Q: What does PBE give for the (001) surface of CoNi4Si10 [C2/m] (8.1 Å film)?
A: The surface energy is 1.43 J m-2.

Q: What does PET-MAD-S 1.6 (machine-learned potential) give for the (11-20) facet of WC-type niobium nitride (film thickness 10.3 Å)?
A: The surface energy is 3.32 J m-2.

Q: What does MACE-MPA-0 (machine-learned potential) give for the (11-20) facet of sodium bismuth sulfide (NaBiS2) [R-3m, #166] (film thickness 6.0 Å)?
A: The surface energy is 0.58 J m-2.

Q: What does PBEsol give for the (11-20) surface of PbCdTe2 [R-3m] (6.5 Å film) (remark: doubtful: it includes the strain energy of another functional's geometry)?
A: The surface energy is 0.50 J m-2.

Q: What does r2SCAN give for the (1 0 0) facet of ordered Si1.5Ge0.5C [C2, #5] (film thickness 15.2 Å) (remark: doubtful: it includes the strain energy of another functional's geometry)?
A: The surface energy is 1.17 J m-2.

Task: estimate the PBE+U result for the (0 1 0) facet of brookite (titanium dioxide) (film thickness 4.6 Å) (remark: doubtful: it includes the strain energy of another functional's geometry).
Answer: surface energy 1.05 J m-2
In experiments on TiO2 (brookite, Pbca), the mean surface energy is 1 J/m² (calorimetry).

Q: What does MACE-MPA-0+D3(BJ) (machine-learned potential) give for the (0 0 1) facet of Ga2Al2SiO8 [C2/m, #12] (film thickness 15.0 Å)?
A: The surface energy is 1.75 J m-2.

Task: estimate the BLYP result for the (10-10) facet of lutetium monosulfide (LuS) [P63/mmc, #194] (film thickness 18.8 Å) (remark: doubtful: it includes the strain energy of another functional's geometry).
Answer: surface energy 0.62 J m-2